Ge1 Sb2 Se4, nanosheet; DFT-PBEsol; mean distance to the nearest neighbour 2.756 Å; height between the outermost atoms 10.29 Å; lattice constant a 3.949 Å; mean distance from the Se site to its first shell of neighbours 2.861 Å
BaSrTi2O6 (Fm-3m), -0.5% uniaxial strain along [110]; DFT-PBE; volume 12.6 Å³/atom